Computed values

cubic Ta (Im-3m), substitutional Cr (Cr_Ta), 1 in 32 / AM05 (remark: doubtful: it includes the strain energy of another functional's geometry) / substitution energy: 0.41 eV
V12Ga2NiPd (Fm-3) / DFT (r2SCAN) / volume: 13.3 Å³/atom
orthorhombic Zn7Se6Te (Imm2) / hybrid DFT (HSE06) / theoretical widest gap near the Fermi level: 1.908 eV / theoretical gap between filled and empty levels: 1.908 eV
Cd2Zn2Se3Te (R3m), (11-20) surface, 4.2 Å film / DFT (r2SCAN) / electron affinity: 3.47 eV
SrMgZn2Ge2 (P-3m1), neutral Ge vacancy, 24-atom cell, from the pure elements / hybrid DFT (HSE06) (remark: doubtful: it includes the strain energy of another functional's geometry) / defect formation energy: 1.33 eV
zirconium germanide (Zr2Ge), film with its surfaces parallel to the (100) planes, about 8 Å thick, with Sb for the outermost Ge / GAM / work function: 3.58 eV
hexagonal Sr4OCl6 (P63mc), neutral He at an interstitial site (He_i), 44-atom cell, from the pure elements / hybrid DFT (HSE06) / defect formation energy: 0.16 eV
cubic LaOH (F-43m), F on the O site (F_O), 1 in 8 / mBJ / largest spin moment on one atom: 0.011 μB